formula, system, functional, remark, result
amorphous In-Ga-Zn-O (In:Ga:Zn = 1:3:6), "Zn atom (bonded to 4 O; to 5 O without the defect; 2.81 Å from the defect) at interstitial H (charge +1; as a hydroxyl; nearest metals Ga at 2.4 Å, Ga at 2.5 Å, Zn at 2.8 Å, In at 3.4 Å and Zn at 3.5 Å)", r2SCAN meta-GGA, such values missed their lab check; a learned potential made the glass, ⁶⁷Zn quadrupole coupling constant (C_Q) -26.8 MHz; asymmetry η_Q of the quadrupole coupling tensor 0.88
amorphous In-Zn oxide (In:Zn = 1:2), "Zn atom (bonded to 5 O; 3.53 Å from the defect) at an O vacancy (charge 0; the missing O was bonded to 3 In and 2 Zn; nearest metals Zn at 1.6 Å, In at 1.9 Å, In at 2.4 Å, Zn at 2.4 Å and In at 2.7 Å)", LAK on r2SCAN geometries, such values missed their lab check; a learned potential made the glass; includes a lasting rearrangement of the glass, ⁶⁷Zn quadrupole coupling constant (C_Q) -7.6 MHz
amorphous In-Ga-Zn-O (In:Ga:Zn = 1:1:2), "Zn atom (bonded to 4 O at 1.94 to 1.98 Å), defect-free, quenched sample 7", HSE06 on r2SCAN geometries, such values missed their lab check; a learned potential made the glass, ⁶⁷Zn quadrupole coupling constant (C_Q) 7.1 MHz
Ga-Zn-O in the amorphous phase (Ga:Zn at. ratio 1:2), "Zn atom (bonded to 4 O at 1.95 to 1.98 Å), defect-free, quenched sample 4", r2SCAN meta-GGA, "such values missed their lab check; a learned potential made the glass; the sign means little, as η is near 1", ⁶⁷Zn quadrupole coupling constant (C_Q) 10.5 MHz; asymmetry η_Q of the quadrupole coupling tensor 0.97